[PBEsol] Sc2GeSiO7 (space group Cm), under biaxial strain of +0.8% in the (001) plane: volume = 12.0 Å³/atom
[PBE] InBi (space group P4/nmm), +1.2% uniaxial strain along [001]: density of states within about 0.2 eV of the Fermi level = 0.281 states/eV per atom, mean Fermi velocity = 6.515 10⁵ m/s, energy relative to the unstrained cell = 0.209 meV/atom, uniaxial stress, positive in tension = 0.219 GPa